{"compound": "hydroxylated α-quartz SiO2(0001) (9.7 geminal OH/nm²)", "system": "C atom (bonded to H, O and 2 C) of intact adsorbed AlMe2(OiPr), coverage 0.70 per nm²", "method": "r2SCAN+rVV10", "bond length C-H [Å]": 1.10, "bond length C-O [Å]": 1.43, "bond length C-C [Å]": 1.52, "height above the adsorbate-free surface's top heavy atom [Å]": 2.5}
{"compound": "Si(100)-(2×1), with one H on each dimer atom", "system": "C atom (in C13H17HfO; bonded to 3 H and C; 6.1 Å above the adsorbate-free surface's top heavy atom) of the adsorbed product of the step Si-H* + Hf(MeCp)2Me(OMe) → Si-Hf(MeCp)2(OMe)* + CH4, coverage 0.85 per nm²", "method": "r2SCAN+rVV10", "remark": "the product may have lower forms", "bond length C-H [Å]": 1.09, "bond length C-C [Å]": 1.49}